Simulation summary

Crystal, Space group, Method, Remark, Result
CsLi2Ba4As3, P-3m1, r2SCAN+rVV10, the magnetic order is undecided, magnetic moment per atom 0.12 μ_B/atom
Cu2HgSnTe4, I-42m, HSEsol, -, computed energy gap 0.43 eV
NiTiF8, Pnma, r2SCAN+rVV10, -, atomic volume 11.4 Å^3/atom
BiInO3, R3c, r2SCAN, -, G 32 GPa; Young modulus 84 GPa
Ba6Hf3O10(O2)2, C2/c, r2SCAN+rVV10, -, area-weighted mean surface energy from the Wulff construction 0.88 J m⁻²; percentage of total facet area from the dominant form in the equilibrium morphology 56 %; flatness of the equilibrium crystal shape 2.23; elongation of the equilibrium morphology 1.03; equilibrium morphology sphericity 0.78; formation energy of a 5 nm nanoparticle -3.112 eV/atom
LiMgInTe3, C222_1, HSE06+D3, -, atomic volume 31.2 Å^3/atom
Mg3ZnN(210), Pm-3m, r2SCAN, -, surface formation energy 1.14 J m⁻²
TbMgPd, P-62m, r2SCAN, -, formation energy from the elements -0.70 eV/atom